Computed values

At the HSE06 level, the (100) face of orthorhombic Sn2SbSe4 (space group Fdd2) (10.4-Å-thick slab) shows a density of states within about 0.2 eV of the Fermi energy of 0.183 states/eV per atom. At the r2SCAN level, the (11-20) face of trigonal GaAl3N3As (space group P3m1) (8.2-Å-thick slab) shows an E_vac − E_VBM of 4.31 eV. At the SG4 level, the (100) surface of Mg2Cd3S3Se2 (space group Imm2) (8.3 Å film) shows a conduction band minimum below the vacuum level of 3.87 eV. According to HSE06, cubic CsRbCdNiF6 (space group F-43m) (remark: not the ground state) has an enthalpy of formation of -2.60 eV atom⁻¹. At the HSE06 level, In substituting for Hf in Co2HfSi2 (space group I4/mmm) (1 in 5) shows a density of states within about 0.4 eV of the Fermi energy of 0.279 states/eV per atom. According to r2SCAN+D3(BJ), monoclinic ZrSn3TeS7 (space group Pm) (remark: doubtful: it includes the strain energy of another functional's geometry) has an enthalpy of formation of -0.81 eV atom⁻¹. According to vdW-DF3-opt1, the (100) face of tetragonal BaZrIr (space group P4/nmm) (14.0-Å-thick slab) has an electron work function of 2.92 eV. According to PBEsol, orthorhombic FeSN (space group Pmn21) has a net magnetization of 0.26 μB/atom. According to r2SCAN, C substituting for O (4-fold site) in post-perovskite MgGeO3 (space group Cmcm) (1 in 30) has a cell spin magnetic moment of 2 μB. According to r2SCAN+SOC, the (110) face of monoclinic Sr4Cu2Al3 (space group C2/m) (15.5-Å-thick slab) has a density of states within about 0.2 eV of the Fermi energy of 0.658 states/eV per atom. At the HSE06 level, neutral antisite Pd on the P sublattice in tetragonal BaPd4BiP2 (space group P4/mmm) (32-atom supercell, referenced to the pure elements) (remark: doubtful: it includes the strain energy of another functional's geometry) shows a ΔEf of 0.57 eV. According to PET-OMat-S (machine-learned potential), Co3Ni2Al5 (space group P4/mmm) has an enthalpy of formation of -0.62 eV atom⁻¹.